Calculated properties

O-covered Ir(111) (0.25 ML, fcc sites, 2×2), I atom (bonded to Ti, and to Ir of the surface) of intact adsorbed TiI4, surface coverage 0.98 nm⁻² by r2SCAN ΔSCF on r2SCAN+rVV10 geometries (remark: its lab check passed, but had no case like this; at best metastable, as a reacted form is lower; a bond of the surface opens) => BE(I 3d5/2) relative to the Fermi edge with single-line experimental calibration 618.77 eV
CoSi₂(111) (bare, Si-Co-Si termination), I atom (bonded to Si, and to Co of the surface) of intact adsorbed SiI4, surface coverage 0.91 nm⁻² by PBEsol ΔSCF on r2SCAN+rVV10 geometries (remark: its lab check passed, but had no case like this; at best metastable, as a reacted form is lower) => BE(I 3d5/2) relative to the Fermi edge with single-line experimental calibration 620.09 eV
silicon (100) surface (2×1) whose dimers each carry one hydrogen atom and one OH group, with all the groups on the same side of the row, I atom (bonded to Ti; one of 4 alike) of intact adsorbed TiI4, surface coverage 0.85 nm⁻² by PBEsol ΔSCF on r2SCAN+rVV10 geometries (remark: its lab check passed, but had no case like this; the surface is metastable, as it has a lower form; less sure, as electrons probably drifted into a level that the hole pulls down) => I 3d5/2 core-level binding energy (CLBE, from the surface's pre-adsorption vacuum level, aligned to one measured peak) 624.13 eV
HfO₂(-111) (monoclinic, hydroxylated, 2.3 terminal OH nm⁻² + 2.3 bridging OH nm⁻²), I atom (bonded to H, and to Hf of the surface) of intact adsorbed HI, surface coverage 0.76 nm⁻² by PBEsol ΔSCF on r2SCAN+rVV10 geometries (remark: its lab check passed, but had no case like this; at best metastable, as a reacted form is lower) => I 3d5/2 core-level binding energy (CLBE, from the surface's pre-adsorption vacuum level, aligned to one measured peak) 626.23 eV
clean TiN(100) surface, I atom (bonded to Ti of the surface) of reacted SiI4 (split into I3Si (on Ti) and I (on Ti)), surface coverage 0.86 nm⁻² by r2SCAN ΔSCF on r2SCAN+rVV10 geometries (remark: its lab check passed, but had no case like this; other products may be lower) => BE(I 3d5/2) relative to the Fermi edge with single-line experimental calibration 618.94 eV
amorphous Al₂O₃ with 7.2 F atoms/nm², I atom (bonded to Si, and to Al of the surface) of intact adsorbed SiH2I2, surface coverage 0.90 nm⁻² by PBEsol ΔSCF on r2SCAN+rVV10 geometries (remark: its lab check passed, but had no case like this; one small patch, and a learned potential made the glass; the surface is metastable, as it has a lower form) => I 3d5/2 core-level binding energy (CLBE, from the surface's pre-adsorption vacuum level, aligned to one measured peak) 627.06 eV
bare NiSi(010), in the setting Pnma, whose b is the shortest axis, I atom (in I2Ti; bonded to Ti, and to Ni of the surface; one of 2 alike) of reacted TiI4 (split into I2Ti (on Ni and Si), I (on Si) and I (on Ni)), coverage 0.89 per nm² by PBEsol ΔSCF on r2SCAN+rVV10 geometries (remark: its lab check passed, but had no case like this; the thin slab distorts; the surface is metastable, as it has a lower form; other products may be lower) => BE(I 3d5/2) relative to the Fermi edge with single-line experimental calibration 619.27 eV
pristine Rh(111), I atom (bonded to 3 Rh of the surface) of reacted HI (split into I (on Rh) and H (on Rh)), surface coverage 1.01 nm⁻² by RPBE ΔSCF on r2SCAN+rVV10 geometries (remark: its lab check passed, but had no case like this; other products may be lower) => BE(I 3d5/2) relative to the Fermi edge with single-line experimental calibration 619.79 eV
bare In0.5Ga0.5As(110), I atom (in H2ISi; bonded to Si) of reacted SiH2I2 (split into H2ISi (on As) and I (on In)), coverage 0.69 per nm² by HSE06 ΔSCF on r2SCAN+rVV10 geometries (remark: its lab check passed, but had no case like this; the alloy is an ordered stand-in; other products may be lower) => I 3d5/2 core-level binding energy (CLBE, from the surface's pre-adsorption vacuum level, aligned to one measured peak) 625.29 eV
clean GaN(10-10) surface, I atom (bonded to Ga of the surface) of reacted SiH2I2 (split into H2ISi (on Ga and N) and I (on Ga)), surface coverage 1.01 nm⁻² by HSE06 ΔSCF on r2SCAN+rVV10 geometries (remark: its lab check passed, but had no case like this; other products may be lower) => I 3d5/2 core-level binding energy (CLBE, from the surface's pre-adsorption vacuum level, aligned to one measured peak) 624.44 eV
pristine Cu(111), I atom (bonded to 3 Cu of the surface; one of 3 alike) of reacted InI3 (split into In (on Cu) and 3 × I (on Cu)), surface coverage 1.14 nm⁻² by r2SCAN ΔSCF on r2SCAN+rVV10 geometries (remark: its lab check passed, but had no case like this; other products may be lower) => BE(I 3d5/2) relative to the Fermi edge with single-line experimental calibration 619.41 eV